Calculated properties

Calculations on an ordered monolayer of the sulfonic acid C12H26O3S (R-SO3H → RSO3* + H*, R = dodecyl, H* on a surface anion) on bare monoclinic ZrO2(001) (2.48 molecules per nm², 2 per cell) with rev-vdW-DF2 (remark: this kind of calculation missed its lab check; such tilts were far too large; includes a rearrangement of the surface) yield a mean tilt of the tails from the surface normal of 62.5 degrees. Calculations on Co on Ga's site in wurtzite GaN (P63mc) (charge +2, no free-carrier scattering, 1e20 defects/cm³, averaged over directions) with PBEsol (partly with r2SCAN force constants) + T-matrix and Boltzmann transport (remark: the same calculation in r2SCAN missed its lab check on dopants that give free carriers; the defect's scattering is probably a little low; the change in the bonds probably reaches beyond the atoms calculated; from a small supercell, whose images affect the defect strongly) yield a lattice thermal conductivity at 300 K (free paths limited by boundaries to 20 nm) of 16.6 W/(m K), a lattice thermal conductivity at 300 K (free paths limited by boundaries to 100 nm) of 38.8 W/(m K) and a lattice thermal conductivity at 300 K (free paths limited by boundaries to 1000 nm) of 82.7 W/(m K). Calculations on vacancy-mediated iridium diffusion in ZrC (Fm-3m) (C-site substitutional–vacancy pair, vacancy also on the C site) with r2SCAN meta-GGA yield a magnetic moment of Ir (in the lowest state) of 0 μB, a relaxation volume (in the lowest state) of 17.3 Å³ and a shortest Ir-Zr distance (in the lowest state) of 2.47 Å. Calculations on the reaction O-H* + O-Zr(C5H5)(NMe2)2* → (O)2Zr(C5H5)(NMe2)* + HNMe2 (later ligand exchange; following O-H* + ZrCp(NMe2)3 → O-Zr(C5H5)(NMe2)2* + HNMe2; the grafted Zr is bonded to one O of the surface; one surface proton has also moved) on OH-covered a-Ta2O5 with 4.7 OH nm⁻² (1.27 nm² slab cell) with HSE06-D3(BJ)//r2SCAN+rVV10 (remark: r2SCAN+rVV10 missed its lab check on barriers; a higher saddle may lie on the way; one patch of a glass that a learned potential made; the forward barrier counts from a state in which a bond has already changed; the saddle covers only a later part of the step; the saddle may be that of another motion; the starting surface has a lower form) yield an activation barrier (from the start of the path) of 0.19 eV and an overall barrier (largest rise from any state to a later one, desorption included) of 0.87 eV. With binary-encounter-Bethe (BEB) theory on G0W0 levels//ωB97X-D3(BJ), we obtain for gaseous AsHCl2 (name: dichloroarsine) (remark: not checked against measurements) an electron energy at the peak of the ionization cross section of 64 eV. Calculations on V_Ga at the Ga core of the vacancy-type Frank partial in GaAs (F-43m) (b = 1/3⟨111⟩, line direction ⟨110⟩, stacking fault on (111), lowest-energy core structure found, one defect per 16.0 Å of dislocation line) with HSE06 on r2SCAN geometries (remark: not checked against measurements) yield a most stable charge state (at the core, Fermi level at mid-gap) of -1 e, a most stable charge state (in the bulk, Fermi level at mid-gap) of -2 e, a transition level above the bulk valence band (+3/+1, in the bulk) of 0.19 eV, a transition level above the bulk valence band (+1/-2, in the bulk) of 0.51 eV and a transition level above the bulk valence band (-2/-3, in the bulk) of 0.71 eV. With rev-vdW-DF2//r2SCAN+rVV10, we obtain for the removal of one surface atom as IrI3(g) on initially bare Ir(100), after adsorbing 3.4 I per nm² (1.18 nm² cell) (remark: not checked against measurements; an upper bound) a removal energy (at the easiest site found, with any ligands taken from the surface) of 9.50 eV. Calculations on a Zn atom (neighbours O at 1.85, 1.94, 2.02 and 2.04 Å; nearest metal Zn at 2.84 Å; 2.36 Å from the defect) at an O vacancy (charge +2; the missing O was bonded to 1 In, 1 Ga and 2 Zn; nearest metals Ga at 2.1 Å, Zn at 2.4 Å, In at 2.6 Å, Zn at 2.8 Å and In at 3.1 Å) in a-InGaZnO (In:Ga:Zn = 2:1:2) with LAK ΔSCF on r2SCAN geometries (remark: not checked against measurements; a learned potential made the glass; includes a lasting rearrangement of the glass; without the cell's charged background, about 0.2 eV higher per unit of positive charge) yield a core-level Zn 2p binding-energy shift (relative to its element's mean in the defect-free film) of 0.23 eV. Calculations on an O atom (neighbours Ga at 1.81 Å (which has 4 O), Ga at 1.92 Å (5 O), Ga at 2.09 Å (4 O); 2.53 Å from the defect) at an O vacancy with one H 3.0 Å away (charge -1; as H on metal; the missing O was bonded to 3 Ga; the metals nearest to the vacant site are Ga at 1.0 Å, Ga at 1.8 Å, Ga at 2.5 Å, Ga at 3.0 Å and Ga at 3.2 Å) in amorphous Ga2O3 with r2SCAN meta-GGA (remark: not checked against measurements; a learned potential made the glass; metals trap two of the electrons; includes a lasting rearrangement of the glass; without the cell's charged background, about 0.2 eV higher per unit of positive charge; with the core hole its sign may differ) yield an initial-state O 1s binding-energy shift (relative to its element's mean in the defect-free film) of -0.99 eV and an initial-state O 1s binding-energy shift (relative to the same atom without the defect) of -1.18 eV. Calculations on the polar Pca2₁ phase of HfO2 with 6.25 cat.% La and H on 3.12% of anion sites (zero external stress, single Hf30La2O62H2 SQS cell, lowest-lying free (unconstrained) switching path found, 32-f.u. cell) with HSE06 on r2SCAN+rVV10 geometries (remark: not checked against measurements) yield a switching barrier of 49.8 meV per formula unit. With RPBE//rev-vdW-DF2, we obtain for SiHCl3* → SiCl3* + H* on Co/Si-terminated CoSi(100) with 3.4 preadsorbed CH2CHCH2 per nm² (simulation cell of 1.17 nm² in the surface plane) (remark: the layer rearranges into a higher form than its reference, and a lower one may exist; the reactant is unbound in this method, so this means little) an activation barrier from the adsorbed reactant of 0.12 eV. With r2SCAN+rVV10//rev-vdW-DF2, we obtain for the H adatom on CH2CHCH2-precovered, Si-terminated NiSi2(111) (5.2 CH2CHCH2 per nm²) (simulation cell of 1.15 nm² in the surface plane) (remark: the same calculation in rev-vdW-DF2 missed its lab check on clean surfaces; the surface itself rearranges; the layer has a lower arrangement that the search missed; the search may have missed a lower arrangement of the layer) a formation energy (against H2(g)) of -0.72 eV and a change in adsorption energy from the clean surface (positive if weaker) of -0.31 eV. With DFT (PBEsol), we obtain for the complex formed by a scandium monovacancy and a lanthanum atom occupying a scandium lattice site in cubic Sc2O3 (Ia-3) (in the most stable geometry along its diffusion pathway) (remark: a rival form or path lies close; not checked against measurements) a relaxation volume (charge -3, Fermi level at the valence band top) of 23.1 Å³ and a relaxation volume (charge -3, Fermi level at the conduction band bottom) of 20.2 Å³. With LAK on r2SCAN geometries, we obtain for an O atom (bonded to 3 Ga; 3.58 Å from the defect) at interstitial H (charge +1; as a hydroxyl; nearest metals Ga at 2.3 Å, Ga at 2.7 Å, In at 2.7 Å, Ga at 2.8 Å and Ga at 2.9 Å) in amorphous oxide of In and Ga in the atomic ratio 1:2 (remark: such values missed their lab check; a learned potential made the glass; includes a lasting rearrangement of the glass) a quadrupole coupling C_Q of ¹⁷O of -4.83 MHz. With RPBE//r2SCAN+rVV10, we obtain for the removal of one surface atom as Ni(g) on NiSi(010) (Pnma, b < a and b < c) with 10.6 N atoms per nm² adsorbed on the clean surface (lateral cell area of 1.13 nm²) (remark: not checked against measurements; a rebuilt layer, which a real surface needn't reach; an upper bound; the starting surface has a lower form) a removal energy (at the easiest site found, with any ligands taken from the surface) of 4.53 eV. Calculations on interstitial N in the subsurface of Si/Ti-terminated Ti5Si3(0001) (least tightly bound of 5 adsorbed N per cell (10.4 per nm²), incorporated at its most favorable site up to 2.15 Å into the slab, with the others kept on the surface) with RPBE on rescaled rev-vdW-DF2 geometries (remark: the same calculation in rev-vdW-DF2 missed its lab check on pure metals; metastable, as a structure with one of the layer's atoms under the surface lies lower; reference state: metastable, as a structure with one of the layer's atoms under the surface lies lower) yield an energy relative to N on the surface of -2.91 eV.